DFT results

[r2SCAN ΔSCF] GaN, calcium at the gallium position paired with beryllium in an interstitial position (Ca_Ga–Be_i), charge +1, atom: Be with 3 N at 1.59 to 1.67 Å and 5 Ga at 2.21 to 2.53 Å, part of the defect (remark: such values missed their lab check, which had only other elements): Be 1s BE shift referenced to the beryllium-on-gallium defect with charge -1 = 1.87 eV